Computed values

Q: What does B3LYP-D4/C-PCM with no outer waters give for the aqueous [Fe(H3SiO4)(OH)(H2O)4] complex (octahedral, quintet, ligand bound by 1 O, protonated at O ×3; ligand, in any protonation state: silicate)?
A: The bond length from Fe to the ligand's O is 2.130 Å, the bond length from Fe to hydroxide is 1.992 Å, the shortest bond length from Fe to water is 2.201 Å and the longest bond length from Fe to water is 2.313 Å.